First-principles data

GAM predicts that S at the N position (S_N) (next to 1 Hf and 5 Ti) in Hf1 N4 Ti5 (P-1) (1 out of 12) (remark: doubtful: it includes the strain energy of another functional's geometry) has a substitutional energy of 2.0 eV.